Calculated properties

We ran r²SCAN+rVV10 on a free-standing (100) slab of nonpolar orthorhombic (Pbcn) Hf0.5Zr0.5O2 with 6 cation layers (uncapped, strained +3% along both in-plane axes, Hf and Zr each occupying every other cation plane, face indexed on a 4.9 × 5.7 × 5.2 Å lattice) (remark: not checked against measurements) and found that its mean surface M–(μ_2-O) bond distance is 1.96 Å, its mean Bader charge of 2-coordinate oxygen at the surface is -1.22 e, its mean surface M–(μ_3-O) bond distance is 2.09 Å and its mean Bader charge of 3-coordinate oxygen at the surface is -1.31 e. We ran r²SCAN+rVV10 on a substrate-free HfO2 film with a thickness of 2 cation layers, cut parallel to the (100) plane of the polar Pca21 crystal (c as the polar axis, lateral cell dimensions optimized, areas of the unrelaxed slab, no adsorbates) (remark: not checked against measurements; the film left that phase as it relaxed, and what it became depends on the search) and found that its mean surface M–(μ_2-O) bond distance is 1.95 Å, its mean Bader charge of 2-coordinate oxygen at the surface is -1.22 e, its mean surface M–(μ_4-O) bond distance is 2.21 Å and its mean Bader charge of 4-coordinate oxygen at the surface is -1.37 e. We ran r²SCAN+rVV10 on a substrate-free ZrO2 film with a thickness of 6 cation layers, cut parallel to the (001) plane of the polar Pca21 crystal (polar axis along c, clean surfaces, labeled by the as-cut polarization) (remark: not checked against measurements; the film left that phase as it relaxed, and what it became depends on the search) and found that its ⟨M–O⟩ bond length of 2-coordinated O at the negative polar (P⁻) termination is 2.03 Å, its mean net atomic charge from Bader analysis for oxygen bonded to 2 cations on the face at the negative end of the polarisation is -1.27 e, its ⟨M–O⟩ bond length of 3-coordinated O at the negative polar (P⁻) termination is 2.10 Å and its mean net atomic charge from Bader analysis for oxygen bonded to 3 cations on the face at the negative end of the polarisation is -1.33 e. We ran r²SCAN+rVV10 on a free-standing rutile (P42/mnm) TiO2(110) slab with 4 cation layers (1 adsorbed H2O per face in a 2×1 cell (38 Å²)) (remark: not checked against measurements) and found that its mean surface M–(μ_2-O) bond distance is 1.84 Å, its mean Bader charge of 2-coordinate oxygen at the surface is -1.08 e, its mean surface M–(μ_3-O) bond distance is 1.97 Å, its mean Bader charge of 3-coordinate oxygen at the surface is -1.20 e, its ⟨M–H2O⟩ bond length for surface H2O on 1 metal center is 2.25 Å and its average Bader charge of surface H2O bonded to 1 cation is 0.04 e. When a free-standing (10-10) film of 2 cation layers cut from hexagonal (P-3m1) La2O3 (indexed on a 3.9 × 3.9 × 6.1 Å cell, bare) is calculated with r²SCAN+rVV10 (remark: not checked against measurements; it may have no barrier to the lower form; only metastable), the mean surface M–(μ_2-O) bond distance is 2.20 Å, the mean Bader charge of 2-coordinate oxygen at the surface is -1.34 e, the mean surface M–(μ_4-O) bond distance is 2.48 Å and the mean Bader charge of 4-coordinate oxygen at the surface is -1.39 e. We ran r²SCAN+rVV10 on a free-standing (001) film of 5 cation layers cut from θ (C2/m) Al2O3 (indexed on a 11.8 × 2.9 × 5.6 Å cell, bare) (remark: not checked against measurements) and found that its mean d(M–O_2c) on the higher-E_vac face is 1.71 Å, its average Bader charge of O bonded to 2 cations at the surface with the higher vacuum level is -1.61 e, its mean d(M–O_3c) on the higher-E_vac face is 1.79 Å and its average Bader charge of O bonded to 3 cations at the surface with the higher vacuum level is -1.68 e. We ran r²SCAN+rVV10 on a free-standing rutile (P42/mnm) SnO2(100) slab with 6 cation layers (uncapped, biaxial strain: +2%) (remark: not checked against measurements) and found that its mean surface M–(μ_2-O) bond distance is 2.01 Å, its mean Bader charge of 2-coordinate oxygen at the surface is -1.15 e, its mean surface M–(μ_3-O) bond distance is 2.11 Å and its mean Bader charge of 3-coordinate oxygen at the surface is -1.27 e.